Computed values

Q: What does hybrid DFT (HSE06) give for a (10-17)-oriented SrZrN<sub>2</sub> surface [R-3m, No. 166] (terminated by half a layer of Sr over N, from the bulk band edges)?
A: The ionization potential (IP) is 2.70 eV.